First-principles data

- Mg5GaSn6 (Cmmm, no. 65): r²SCAN compression modulus 50 GPa
- Sr3La2YTe6 (C2/m, no. 12): r²SCAN+rVV10 compression modulus 49 GPa